Computed values

Within r2SCAN+rVV10, ferroelectric t-PbZr₀.₅Ti₀.₅O₃(001) (P4mm) between (001)-oriented chromium plates with no voltage across them (16 cation planes thick, ending in (Zr,Ti)O2 below and PbO above, ordered alloy, bcc Cr strained to fit the film, abrupt single-domain model, polarized toward the top interface, planes counted from the interface that the polarization points away from) (remark: not checked against measurements) is found to have an out-of-plane polar cation-anion offset in cation plane 13 of 0.36 Å, an out-of-plane polar cation-anion offset in cation plane 14 of 0.43 Å, an out-of-plane polar cation-anion offset in cation plane 15 of 0.40 Å and an out-of-plane polar cation-anion offset in cation plane 16 of 0.10 Å.